Calculated properties

When SnBe7Cu16GeSi7Te32 (P-42m, #111) is calculated with HSEsol, the density is 5.70 g/cm³ and the energy above competing phases is 47 meV/atom. We ran LDA on Pt10Au3Hg2B2 (P31m) and found that its density is 19.63 g/cm³, its energy above competing phases is 48 meV/atom and its states at Fermi level is 0.48 per eV per atom. When B2 CuPd (Pm-3m, #221) is calculated with r2SCAN, the density is 10.67 g/cm³, the cohesive energy is 4.12 eV/atom and the states at Fermi level is 0.554 per eV per atom. We ran r2SCAN on VTi2HfO6 (R3, #146) and found that its density is 6.35 g/cm³, its energy above competing phases is 91 meV/atom, its cohesive energy is 6.85 eV/atom and its states at Fermi level is 0.11 per eV per atom. We ran r2SCAN+rVV10 on Sn6Cu9Sb2 (P-3m1, #164) and found that its density is 8.10 g/cm³, its energy above competing phases is 52 meV/atom, its cohesive energy is 3.70 eV/atom and its states at Fermi level is 0.37 per eV per atom. We ran r2SCAN+rVV10 on InN (F-43m) and found that its density is 6.91 g/cm³, its energy above competing phases is 13 meV/atom and its cohesive energy is 3.86 eV/atom. In the lab, it shows a density of 6.97 g/cm³ (cubic, X-ray). In the lab, InN (P63mc) shows a cohesive energy of 3.86 eV per atom (heats of formation). When Ag2Te3O8 (P-1) is calculated with r2SCAN, the density is 6.36 g/cm³, the energy above competing phases is 27 meV/atom and the cohesive energy is 3.55 eV/atom. When Mo4GaLi2Rb3O16 (I-42d, #122) is calculated with r2SCAN+U, the density is 3.91 g/cm³ and the energy above competing phases is 7 meV/atom. We ran r2SCAN on Ba2PtScO3 (P4/nmm) and found that its density is 7.10 g/cm³, its energy above competing phases is 97 meV/atom, its cohesive energy is 5.89 eV/atom and its states at Fermi level is 0.11 per eV per atom. When Al2Cu2O5 (Pna2_1, #33) is calculated with r2SCAN+U, the density is 5.18 g/cm³ and the energy above competing phases is 94 meV/atom. We ran r2SCAN on ZnNi2Mg2 (I4/mmm, #139) and found that its density is 5.35 g/cm³, its energy above competing phases is 75 meV/atom, its cohesive energy is 2.98 eV/atom and its states at Fermi level is 0.49 per eV per atom. We ran r2SCAN on Ac7Ca14P6NI28 (P1, #1) and found that its density is 4.44 g/cm³, its energy above competing phases is 59 meV/atom and its cohesive energy is 3.81 eV/atom. We ran r2SCAN on WBa2O2N2 (Pnma, #62) and found that its density is 6.51 g/cm³ and its cohesive energy is 5.87 eV/atom. We ran r2SCAN+rVV10 on PbAg2Te3 (P-3m1, #164) and found that its density is 8.23 g/cm³, its energy above competing phases is 79 meV/atom, its cohesive energy is 2.95 eV/atom and its states at Fermi level is 0.64 per eV per atom. When Nd2Ir2O7 (Fd-3m) is calculated with r2SCANh, the density is 9.34 g/cm³ and the energy above competing phases is -2 meV/atom. When Hg26BeS27 (F-43m) is calculated with HSEsol, the density is 7.64 g/cm³ and the energy above competing phases is 11 meV/atom. We ran PBEsol on Nb16N17 (I-4m2) and found that its density is 8.22 g/cm³, its energy above competing phases is 24 meV/atom and its states at Fermi level is 0.18 per eV per atom. We ran r2SCAN on zinc-blende germanium carbide and found that its density is 5.87 g/cm³, its energy above competing phases is 385 meV/atom and its cohesive energy is 5.36 eV/atom. We ran r2SCAN+rVV10 on K3SbO (Cm, #8) and found that its density is 2.83 g/cm³, its energy above competing phases is 11 meV/atom and its cohesive energy is 2.76 eV/atom. We ran rev-vdW-DF2 on As2S9 (I2_13, #199) and found that its density is 0.74 g/cm³ and its energy above competing phases is 165 meV/atom. We ran r2SCAN+rVV10 on BiYO4 (I4_1/a, #88) and found that its density is 7.67 g/cm³, its energy above competing phases is 9 meV/atom and its cohesive energy is 5.32 eV/atom. We ran r2SCAN+rVV10 on disilver trioxide (Ag2O3) (Fdd2, #43) and found that its density is 7.16 g/cm³ and its cohesive energy is 3.07 eV/atom. Experiment gives it a density of 7.084 g/cm³. We ran r2SCAN on Al2GaCo (Cmcm, #63) and found that its density is 5.48 g/cm³, its energy above competing phases is 98 meV/atom, its cohesive energy is 3.92 eV/atom and its states at Fermi level is 0.19 per eV per atom. When B9C3N8 (P-4m2) is calculated with r2SCAN, the density is 3.43 g/cm³, the energy above competing phases is 112 meV/atom, the cohesive energy is 6.84 eV/atom and the states at Fermi level is 0.03 per eV per atom. We ran r2SCAN+D4 on Pr7O8Te2 (P-4m2) and found that its density is 6.34 g/cm³, its energy above competing phases is 66 meV/atom and its states at Fermi level is 0.07 per eV per atom. When TlAg2Zn2(AsO4)3 (I41/acd) is calculated with r2SCAN, the density is 6.66 g/cm³, the energy above competing phases is 45 meV/atom and the cohesive energy is 3.85 eV/atom. We ran r2SCAN on Hf15NbGe16 (Cm) and found that its density is 11.30 g/cm³, its energy above competing phases is 30 meV/atom, its cohesive energy is 5.79 eV/atom and its states at Fermi level is 0.26 per eV per atom. We ran r2SCAN on LiSbO2 (C2/c) and found that its density is 4.16 g/cm³ and its cohesive energy is 4.13 eV/atom. We ran r2SCAN+rVV10 on Cs2SiCl4 (Pnma) and found that its density is 3.09 g/cm³ and its cohesive energy is 3.42 eV/atom. We ran r2SCAN on Ho14Si3As13 (P-3m1, #164) and found that its density is 7.96 g/cm³, its energy above competing phases is 37 meV/atom and its states at Fermi level is 0.12 per eV per atom. We ran r2SCAN on Cu2La2SrO6 (I4/mmm, #139) and found that its density is 6.66 g/cm³, its energy above competing phases is 8 meV/atom and its cohesive energy is 5.66 eV/atom. We ran HSE06 on La5Al3Ti3O18 (P-1) and found that its density is 5.97 g/cm³ and its energy above competing phases is 28 meV/atom.